ωB97M-V//ωB97X-D3(BJ) predicts that the vapor-phase ligand metathesis of MoOCl4 with SiH(CH3)3 giving MoH(O)Cl3 and SiCl(CH3)3 has an Eckart-barrier tunneling enhancement factor at the highest saddle point at 100 °C of 1, an Eckart-barrier tunneling enhancement factor at the highest saddle point at 200 °C of 1, an Eckart-barrier tunneling enhancement factor at the highest saddle point at 300 °C of 1 and an Eckart-barrier tunneling enhancement factor at the highest saddle point at 400 °C of 1.
ωB97M-V//ωB97X-D3(BJ) gives the gas-phase reaction CH3C(O)OH + cyclo[OSiH2OSiH2OSiH2] → CH3C(O)OSiH2OSiH2OSiH2OH (second reactant: a molecular model of a siloxane ring of three Si; surface modeled: silica) an Eckart-barrier tunneling enhancement factor at the highest saddle point at 100 °C of 1, an Eckart-barrier tunneling enhancement factor at the highest saddle point at 200 °C of 1, an Eckart-barrier tunneling enhancement factor at the highest saddle point at 300 °C of 1 and an Eckart-barrier tunneling enhancement factor at the highest saddle point at 400 °C of 1.
ωB97M-V//ωB97X-D3(BJ) predicts that the gas-phase abstraction Al(CH3CH(CH3)O)(CH3)2 + OH → Al(CH3CH(CH2)O)(CH3)2 + H2O has an Eckart-barrier tunneling enhancement factor at the highest saddle point at 100 °C of 1, an Eckart-barrier tunneling enhancement factor at the highest saddle point at 200 °C of 1, an Eckart-barrier tunneling enhancement factor at the highest saddle point at 300 °C of 1 and an Eckart-barrier tunneling enhancement factor at the highest saddle point at 400 °C of 1.
ωB97M-V//ωB97X-D3(BJ) gives the gas-phase protolysis MoF6 + HN(CH3)2 → Mo(N(CH3)2)F5 + HF an Eckart-barrier tunneling enhancement factor at the highest saddle point at 100 °C of 1, an Eckart-barrier tunneling enhancement factor at the highest saddle point at 200 °C of 1, an Eckart-barrier tunneling enhancement factor at the highest saddle point at 300 °C of 1 and an Eckart-barrier tunneling enhancement factor at the highest saddle point at 400 °C of 1.
ωB97M-V//ωB97X-D3(BJ) gives the homogeneous gas-phase protolytic reaction between SiH2Cl2 and HCl producing SiHCl3 and H2 an Eckart-barrier tunneling enhancement factor at the highest saddle point at 100 °C of 1.8, an Eckart-barrier tunneling enhancement factor at the highest saddle point at 200 °C of 1.4, an Eckart-barrier tunneling enhancement factor at the highest saddle point at 300 °C of 1.3 and an Eckart-barrier tunneling enhancement factor at the highest saddle point at 400 °C of 1.2.
ωB97M-V//ωB97X-D3(BJ) gives the gas-phase protolysis MoH2Cp2 + HCl → MoHCp2Cl + H2 an Eckart-barrier tunneling enhancement factor at the highest saddle point at 100 °C of 1.3, an Eckart-barrier tunneling enhancement factor at the highest saddle point at 200 °C of 1.2, an Eckart-barrier tunneling enhancement factor at the highest saddle point at 300 °C of 1.1 and an Eckart-barrier tunneling enhancement factor at the highest saddle point at 400 °C of 1.1.
ωB97M-V//ωB97X-D3(BJ) predicts that the gas-phase reaction Al(CH3)3 + Si(OH)3(Si(OH)3) → Al(Si(OH)3)(CH3)2 + Si(OH)3(CH3) (second reactant: a molecular model of an oxygen vacancy, which is an Si-Si bond; surface modeled: silica) (remark: another of the model's groups binds in the highest saddle, which may lie too low) has an Eckart-barrier tunneling enhancement factor at the highest saddle point at 100 °C of 1, an Eckart-barrier tunneling enhancement factor at the highest saddle point at 200 °C of 1, an Eckart-barrier tunneling enhancement factor at the highest saddle point at 300 °C of 1 and an Eckart-barrier tunneling enhancement factor at the highest saddle point at 400 °C of 1.
ωB97M-V//ωB97X-D3(BJ) predicts that the abstraction reaction NbBr5 + CH3 → NbBr4 + CH3Br in the gas phase has an Eckart-barrier tunneling enhancement factor at the highest saddle point at 100 °C of 1.1, an Eckart-barrier tunneling enhancement factor at the highest saddle point at 200 °C of 1, an Eckart-barrier tunneling enhancement factor at the highest saddle point at 300 °C of 1 and an Eckart-barrier tunneling enhancement factor at the highest saddle point at 400 °C of 1.
ωB97M-V//ωB97X-D3(BJ) gives the gas-phase silylation InCp + SiH4 → In(SiH3) + CpH an Eckart-barrier tunneling enhancement factor at the highest saddle point at 100 °C of 4.9, an Eckart-barrier tunneling enhancement factor at the highest saddle point at 200 °C of 2.5, an Eckart-barrier tunneling enhancement factor at the highest saddle point at 300 °C of 1.8 and an Eckart-barrier tunneling enhancement factor at the highest saddle point at 400 °C of 1.5.
ωB97M-V//ωB97X-D3(BJ) predicts that the gas-phase reaction WF6 + SiH(OSiH3)3 → WHF5 + SiF(OSiH3)3 (second reactant: a molecular model of a hydride; surface modeled: silica) has an Eckart-barrier tunneling enhancement factor at the highest saddle point at 100 °C of 1, an Eckart-barrier tunneling enhancement factor at the highest saddle point at 200 °C of 1, an Eckart-barrier tunneling enhancement factor at the highest saddle point at 300 °C of 1 and an Eckart-barrier tunneling enhancement factor at the highest saddle point at 400 °C of 1.
ωB97M-V//ωB97X-D3(BJ) predicts that the gas-phase reaction SiCl3(CH2CH2CH3) + Si(OH)(OSiH3)3 → SiCl2(OH)(CH2CH2CH3) + SiCl(OSiH3)3 (second reactant: a molecular model of a lone silanol; surface modeled: silica) has an Eckart-barrier tunneling enhancement factor at the highest saddle point at 100 °C of 1, an Eckart-barrier tunneling enhancement factor at the highest saddle point at 200 °C of 1, an Eckart-barrier tunneling enhancement factor at the highest saddle point at 300 °C of 1 and an Eckart-barrier tunneling enhancement factor at the highest saddle point at 400 °C of 1.
ωB97M-V//ωB97X-D3(BJ) gives the gas-phase reaction HfCp2Cl2 + B(OH)(OSiH3)2 → Hf(OB(OSiH3)2)Cp2Cl + HCl (second reactant: a molecular model of boron's hydroxyl; surface modeled: silica) an Eckart-barrier tunneling enhancement factor at the highest saddle point at 100 °C of 1, an Eckart-barrier tunneling enhancement factor at the highest saddle point at 200 °C of 1, an Eckart-barrier tunneling enhancement factor at the highest saddle point at 300 °C of 1 and an Eckart-barrier tunneling enhancement factor at the highest saddle point at 400 °C of 1.
ωB97M-V//ωB97X-D3(BJ) predicts that the vapor-phase ligand metathesis of MoCl4 with Si2H6 giving MoHCl3 and SiH3SiH2Cl has an Eckart-barrier tunneling enhancement factor at the highest saddle point at 100 °C of 1, an Eckart-barrier tunneling enhancement factor at the highest saddle point at 200 °C of 1, an Eckart-barrier tunneling enhancement factor at the highest saddle point at 300 °C of 1 and an Eckart-barrier tunneling enhancement factor at the highest saddle point at 400 °C of 1.
ωB97M-V//ωB97X-D3(BJ) predicts that the gas-phase silylation reaction CrO2Cl2 + SiH4 → CrO2(SiH3)Cl + HCl has an Eckart-barrier tunneling enhancement factor at the highest saddle point at 100 °C of 1.4, an Eckart-barrier tunneling enhancement factor at the highest saddle point at 200 °C of 1.2, an Eckart-barrier tunneling enhancement factor at the highest saddle point at 300 °C of 1.1 and an Eckart-barrier tunneling enhancement factor at the highest saddle point at 400 °C of 1.1.
ωB97M-V//ωB97X-D3(BJ) gives the gas-phase ligand exchange BCl3 + Al(CH3)3 → BCl2CH3 + Al(CH3)2Cl an Eckart-barrier tunneling enhancement factor at the highest saddle point at 100 °C of 1, an Eckart-barrier tunneling enhancement factor at the highest saddle point at 200 °C of 1, an Eckart-barrier tunneling enhancement factor at the highest saddle point at 300 °C of 1 and an Eckart-barrier tunneling enhancement factor at the highest saddle point at 400 °C of 1.
ωB97M-V//ωB97X-D3(BJ) gives the gas-phase addition of BH3 to MoO2Br2 to form MoH(O)(BH2O)Br2 an Eckart-barrier tunneling enhancement factor at the highest saddle point at 100 °C of 1, an Eckart-barrier tunneling enhancement factor at the highest saddle point at 200 °C of 1, an Eckart-barrier tunneling enhancement factor at the highest saddle point at 300 °C of 1 and an Eckart-barrier tunneling enhancement factor at the highest saddle point at 400 °C of 1.